Computed values

crystal & symmetry & case & functional & remark & result \\
\hline
chalcopyrite MgSiP$_{2}$ & - & uniaxially strained by +0.5% along [100] & DFT (r2SCAN) & - & hole effective mass m$_{h}$* harmonically averaged over directions 0.368 m_0; 50th-percentile optical transition energy 5.009 eV; strain energy 0.130 meV atom⁻¹; uniaxial normal stress (compression negative) 0.407 GPa \\
BaCaMnO$_{4}$ & I4mm, tetragonal & uniaxially strained by +1% along [001] & DFT (r2SCAN) & doubtful & hole effective mass m$_{h}$* harmonically averaged over directions 1.357 m_0 \\
Rb$_{2}$CuCl$_{3}$ & I4/mmm, tetragonal & - & DFT (LDA) & - & hole effective mass m$_{h}$* harmonically averaged over directions 2.476 m_0 \\
ordered Ge$_{0.5}$Si$_{0.5}$O$_{2}$ & Fdd2, orthorhombic & - & DFT (r2SCAN) & - & hole effective mass m$_{h}$* harmonically averaged over directions 2.795 m_0 \\
Li10Zn4O9 & P42/nmc & +1.5% biaxial strain in the (001) plane & r2SCAN+D3(BJ)-ATM & - & hole effective mass m$_{h}$* harmonically averaged over directions 1.810 m_0; strain energy 2.567 meV atom⁻¹; mean in-plane normal stress in the tension-positive convention 2.907 GPa \\
Pb$_{3}$Zn$_{2}$S$_{5}$ & R3m, rhombohedral & - & r2SCAN+rVV10 & - & hole effective mass m$_{h}$* harmonically averaged over directions 0.715 m_0 \\
Y3NbO7 & Cmcm & +2.4% biaxial strain in the (001) plane, other dimensions held & DFT (r2SCAN) & - & hole effective mass m$_{h}$* harmonically averaged over directions 1.927 m_0; strain energy 15.32 meV atom⁻¹; mean in-plane normal stress in the tension-positive convention 7.353 GPa \\
C6H8N2O2 & P21/c & +2.4% biaxial strain in the (001) plane & r2SCAN+D3(BJ) & - & hole effective mass m$_{h}$* harmonically averaged over directions 2.982 m_0 \\
Rb$_{2}$PdBrCl$_{2}$I & Amm2, orthorhombic & - & DFT (PBEsol) & doubtful & hole effective mass m$_{h}$* harmonically averaged over directions 1.837 m_0 \\
ordered Cs$_{0.5}$Rb$_{0.5}$O & C2/c, monoclinic & - & DFT (PBEsol) & - & hole effective mass m$_{h}$* harmonically averaged over directions 4.254 m_0 \\
C$_{4}$O$_{2}$Se$_{4}$ & P2$_{1}$/c, monoclinic & - & TASK & doubtful & hole effective mass m$_{h}$* harmonically averaged over directions 4.311 m_0 \\
C$_{4}$H$_{8}$N$_{2}$O$_{2}$Se & P$\bar{1}$, triclinic & uniaxially strained by +3% along [010] & DFT (LDA) & doubtful & hole effective mass m$_{h}$* harmonically averaged over directions 4.124 m_0 \\
NaLiBeGeSe$_{4}$ & I$\bar{4}$, tetragonal & uniaxially strained by -1% along [001] & revTPSS & - & hole effective mass m$_{h}$* harmonically averaged over directions 0.663 m_0; strain energy 0.144 meV atom⁻¹; uniaxial normal stress (compression negative) -0.128 GPa \\
C$_{6}$H$_{6}$F$_{8}$O$_{6}$ & C2/c, monoclinic & - & DFT (LDA) & - & hole effective mass m$_{h}$* harmonically averaged over directions 2.247 m_0 \\
CaGeS$_{2}$ & Fd$\bar{3}$m, cubic & - & mBJ & - & hole effective mass m$_{h}$* harmonically averaged over directions 1.170 m_0 \\
InSeS & P2$_{1}$/c, monoclinic & - & DFT (r2SCAN) & - & hole effective mass m$_{h}$* harmonically averaged over directions 0.969 m_0 \\
Pb$_{3}$Sn$_{2}$ZnS$_{6}$ & C2/m, monoclinic & - & DFT (r2SCAN) & doubtful & hole effective mass m$_{h}$* harmonically averaged over directions 0.188 m_0 \\
RbKCdO$_{2}$ & I4mm, tetragonal & (001) in-plane biaxial strain of -3% & revTPSS & - & hole effective mass m$_{h}$* harmonically averaged over directions 2.005 m_0; strain energy 5.838 meV atom⁻¹; mean in-plane normal stress in the tension-positive convention -1.251 GPa \\
C32H30O8S2 & P-1 & at 0.5 GPa & DFT (LDA) & - & hole effective mass m$_{h}$* harmonically averaged over directions 4.966 m_0 \\
β-BeO & - & (100) in-plane biaxial strain of +3% & WC & - & hole effective mass m$_{h}$* harmonically averaged over directions 1.268 m_0; 50th-percentile optical transition energy 13.22 eV; strain energy 16.07 meV atom⁻¹; mean in-plane normal stress in the tension-positive convention 11.50 GPa \\
high-pressure orthorhombic FeP$_{4}$ & - & - & TASK & doubtful & hole effective mass m$_{h}$* harmonically averaged over directions 0.814 m_0 \\
thiourea (CH$_{4}$N$_{2}$S) phase VI & - & 4 GPa & r2SCAN+D3(BJ)-ATM & - & hole effective mass m$_{h}$* harmonically averaged over directions 1.552 m_0 \\
ordered CuGa$_{0.5}$Al$_{0.5}$O$_{2}$ & P$\bar{3}$m1, trigonal & (0001) in-plane biaxial strain of +1.6% & DFT (LDA) & doubtful & hole effective mass m$_{h}$* harmonically averaged over directions 1.236 m_0 \\
CaSiF6 & R-3 & - & DFT (r2SCAN) & doubtful & hole effective mass m$_{h}$* harmonically averaged over directions 8.483 m_0 \\